Computed values

We ran LDA on the (001) surface of α-cristobalite-like CO2 (space group P41212) (12.7 Å film) and found that its VBM depth below vacuum is 9.4 eV.
When the (001) surface plane of γ-SnF₂ (8.2 Å thick film) is calculated with r²SCAN, the VBM depth below vacuum is 6.1 eV.
We ran PBE on the (100) surface of Cd4ZnTe5 (space group Imm2) (6.9 Å film) and found that its VBM depth below vacuum is 5.3 eV.
We ran SCAN on the (110) surface plane of 3C-SiC (hydrogen-terminated film, 6.2 Å thick) and found that its VBM depth below vacuum is 5.3 eV.
When SiO2 (amorphous) is measured, the ionisation energy is 9.4 eV. When the (0001) surface plane of α-quartz SiO₂ (5.5 Å thick film) is calculated with HSE06@PBE, the VBM depth below vacuum is 9.7 eV.
We ran HSE06@PBE on the (110) surface of AgO4I (space group I-42m) (7.4 Å film) and found that its VBM depth below vacuum is 7.9 eV.
We ran TPSS on a (001)-oriented film of ordered Zr₀.₅Ti₀.₅O₂ (thickness ≈ 8 Å, indexed as {001} in the underlying tetragonal cell) and found that its VBM depth below vacuum is 6.2 eV.
When the (001) surface plane of ordered Ge₀.₅Si₀.₅O₂ (space group C2) (19.0 Å thick film) is calculated with HSE06@PBE, the VBM depth below vacuum is 9.7 eV.
When the (11-20) surface of Ga3P2As (space group P3m1) (3.9 Å film) is calculated with PBE, the VBM depth below vacuum is 5.5 eV.
Experiment gives AlN (P63mc) an ionisation energy of 9.5 eV (air-exposed epitaxial film, unchanged after sputter and anneal, synchrotron ARUPS). When the (110) surface plane of B1 AlN (12.9 Å thick film) is calculated with PBE, the VBM depth below vacuum is 4.6 eV.
We ran PBE on a (112̄0)-oriented film of GaSb (with a thickness of about 8 Å) and found that its VBM depth below vacuum is 4.8 eV.
When the (11-20) surface of InGaPAs (space group P3m1) (4.1 Å film) is calculated with PBE, the VBM depth below vacuum is 5.5 eV.
We ran PBE on a neutral Al-site vacancy in a sheet of Al₂BN₃ (24-atom simulation cell) and found that its VBM depth below vacuum is 5.2 eV.
When the (100) surface of GaAl4As5 (space group Imm2) (4.1 Å film) is calculated with RPBE, the VBM depth below vacuum is 5.4 eV.
When a 2D slab of LiNH₂O₃ (space group P2₁/c) (2L) is calculated with rev-vdW-DF2, the VBM depth below vacuum is 5.9 eV.
When the (10-10) surface of KTlCl2 (space group P-3m1) (3.7 Å film) is calculated with HSE06@PBE, the VBM depth below vacuum is 6.4 eV.